Calculated properties

compound & space group & system & theory & result \\
\hline
Mg2La4TlGaN2 & I4/mmm & - & optPBE-vdW & density of states within about 0.4 eV of the Fermi level 0.498 states/eV per atom; shear modulus (Hill average) 41.98 GPa; Young's modulus (Hill average) 104.5 GPa; highest zone-centre vibration of the computed cell 390.4 cm⁻¹; Poisson's ratio (Hill average) 0.245; longitudinal speed of sound in a polycrystal 4.420 km/s \\
BaZrAu2Ga2 & Amm2, orthorhombic & - & optB88-vdW & density of states within about 0.4 eV of the Fermi level 0.455 states/eV per atom \\
In2Sb & P63/mmc & - & rev-vdW-DF2 & density of states within about 0.4 eV of the Fermi level 0.414 states/eV per atom \\
YSc2Pt6Pd3 & C2/m, monoclinic & - & HSEsol & density of states within about 0.4 eV of the Fermi level 0.521 states/eV per atom; energy of mixing from YPt2Pd and ScPt2Pd in the P4/mmm structure 10.35 meV/atom \\
CrAu2 & Fmmm & - & HSE06 hybrid DFT & density of states within about 0.4 eV of the Fermi level 0.247 states/eV per atom; largest spin moment on one atom 4.004 μB \\
cubic Ti2C & - & - & WC & density of states within about 0.4 eV of the Fermi level 0.534 states/eV per atom \\
VW & R-3m, rhombohedral & 4 + 4 superlattice & HSE12s+SOC & density of states within about 0.4 eV of the Fermi level 0.713 states/eV per atom \\
Lu3BiO3 & C2/m, monoclinic & - & DFT (PBEsol) & density of states within about 0.4 eV of the Fermi level 0.131 states/eV per atom; highest zone-centre vibration of the computed cell 545.5 cm⁻¹ \\